[PBEsol] AgCl3 (No. 166): calculated smallest direct gap = 0.487 eV